First-principles data

| Compound | System | Method | Remark | Result |
|---|---|---|---|---|
| amorphous In-Ga-Zn-O (In:Ga:Zn = 1:3:6) | In atom (neighbours O at 2.01, 2.12, 2.17, 2.40 and 2.51 Å; nearest metal Zn at 3.13 Å; 2.28 Å from the defect) at an O vacancy (charge +2; the missing O was bonded to 1 In and 2 Zn; nearest metals In at 2.3 Å, Zn at 2.6 Å, Zn at 2.9 Å, Zn at 2.9 Å and Zn at 3.1 Å) | HSE06 ΔSCF on r2SCAN geometries | not checked against measurements; a learned potential made the glass; without the cell's charged background, about 0.2 eV higher per unit of positive charge | In 3d core-level binding energy shift relative to the In average in the defect-free film 0.79 eV |
| non-crystalline In-Ga oxide of metal composition In:Ga = 1:1 | O atom (bonded to 1 In and 2 Ga; 2.75 Å from the defect) at an O vacancy (charge 0; the missing O was bonded to 3 In; nearest metals In at 1.8 Å, In at 2.0 Å, In at 2.0 Å, Ga at 3.2 Å and In at 3.6 Å) | LAK on r2SCAN geometries | such values missed their lab check; a learned potential made the glass | electric quadrupole coupling constant C_Q of the O-17 nucleus 5.96 MHz |